First-principles data

crystal & space group & system & method & remark & mean electron effective mass [m_e] & measured \\
\hline
ZrMo$_{2}$O$_{8}$ & P-3m1 & - & SCAN+rVV10 & - & 0.85 & - \\
C$_{10}$H$_{10}$F$_{4}$N$_{2}$Zn & P2$_{1}$/c & - & rVV10 & - & 2.67 & - \\
C$_{2}$H$_{18}$CdN$_{2}$O$_{12}$S$_{2}$ & P-1 & - & LDA & - & 1.07 & - \\
Cd3GeS3Te & Amm2 & - & GLLB-SC & - & 0.40 & - \\
C$_{16}$H$_{28}$N$_{2}$O$_{2}$Hg & C2 & - & vdW-DF3-opt2 & - & 5.66 & - \\
In$_{2}$TiF$_{6}$ & P-3m1 & - & r2SCAN & doubtful & 6.60 & - \\
Sn$_{2}$BiNbO$_{6}$ & R3 & uniaxial [11-20] strain of +3% & LDA & doubtful & 1.15 & - \\
SnO & Pmn2$_{1}$ & - & r2SCAN & doubtful: the differences between the cells may be largely numerical noise or rounding & 0.35 & - \\
Na$_{2}$H$_{4}$InO$_{4}$Br & P4/nmm & - & PBEsol & - & 0.41 & - \\
CsAgCdTe$_{2}$ & I-4m2 & - & PBEsol & - & 0.14 & - \\
H2CdF4 & C2/m & - & rev-vdW-DF2 & - & 0.50 & - \\
Na6Si2O7 & P2/c & +2% biaxial strain in the (001) plane & r2SCAN & - & 0.49 & - \\
CClN & Pmmn & under an applied pressure of 4.5 GPa & r2SCAN & - & 0.75 & - \\
ordered Sr$_{2}$Ta$_{0.5}$Nb$_{0.5}$NO$_{3}$ & Amm2 & - & r2SCAN & doubtful & 0.34 & - \\
Be$_{3}$HgZn$_{3}$Se$_{7}$ & R3m & - & PBEsol & - & 0.13 & - \\
ordered Mg$_{0.2}$Zn$_{0.8}$S$_{0.2}$Se$_{0.8}$ & R3m & (10-10) biaxial strain, ε = +0.75% & r2SCAN & - & 0.15 & - \\
K2NiF4-type Ca$_{2}$GeO$_{4}$ & - & (001) biaxial strain, ε = -0.75% & revTPSS & - & 0.40 & - \\
brannerite-type ZnV$_{2}$O$_{6}$ & C2/m & - & PBEsol & doubtful & 1.56 & - \\
CaLa2O4 & Fd-3m & - & PBEsol & - & 0.88 & - \\
GeSn4S7Se3 & P3m1 & - & r2SCAN+rVV10 & - & 0.50 & - \\
AsOF & Cc & +1% biaxial strain in the (100) plane & r2SCAN & - & 0.88 & - \\
Rb$_{2}$NiBrCl$_{2}$I & Amm2 & - & r2SCAN & doubtful & 1.05 & - \\
CO$_{2}$-III & Cmce & under an applied pressure of 2 GPa & HSE06+D3 & - & 0.71 & - \\
NaBiTi$_{2}$O$_{6}$ & R3 & (0001) biaxial strain, ε = +1.2% & mBJ & doubtful & 2.04 & - \\
Li3AsS3Te & R3m & - & PBEsol & - & 0.66 & - \\
S & P-1 & under an applied pressure of 0.5 GPa & r2SCAN+D3(BJ) & doubtful & 1.05 & - \\
AcCd2BiO6 & R3 & -2.4% biaxial strain in the (0001) plane & MGGAC & - & 0.31 & - \\
In3AlGa2P3Sb3 & P31m & - & LAK & - & 0.12 & - \\
KPH & P1 & - & SCAN & - & 0.51 & - \\
ordered Sn$_{0.5}$Si$_{0.5}$O$_{2}$ & P312 & (0001) biaxial strain, ε = +3% & SCAN+rVV10 & - & 0.63 & - \\
Al$_{3}$BAs$_{3}$Sb & Amm2 & - & r2SCAN & doubtful & 0.22 & - \\
ZnTe & - & shear strain of +3.38% between the [110] and [001] directions & PBEsol+D3(BJ) & - & 0.09 & unstrained ZnTe (cubic (Td), F-43m): electron mass 0.12 m_e (single crystal) \\